3C-SiC (space group F-43m), boron at the carbon position adjacent to an interstitial hydrogen atom, 3C polytype, charge +1, spin 1/2, about C2v symmetry, nucleus: Si with 3 C at 1.87 to 1.88 Å and 1 B at 2.01 Å, 2.01 Å from the atom with the most spin, mean of 2 alike | PBEsol on HSE06 geometries (remark: probably depends on the cell's size; the isotropic part lacks core polarization) | isotropic hyperfine constant a(²⁹Si) -1.14 MHz | A_dip(²⁹Si) (A∥ = A_iso + 2A_dip) -6.61 MHz